In experiments on ZnF2 (P42/mnm), the band gap is 7.0 eV. In experiments on ZnF2 (phase not stated), the density is 4.95 g/cm³ (tetragonal). At the HSE06 level, monoclinic zinc fluoride (ZnF$_2$) (P2$_1$/m) shows a calculated least direct gap of 6.37 eV and a density of 4.82 g/cm³.
According to HSE06, rhombohedral Ti$_3$Au$_4$O$_8$ (R$\bar{3}$m) has a calculated least direct gap of 1.23 eV and a calculated band gap with spin-orbit coupling of 1.02 eV.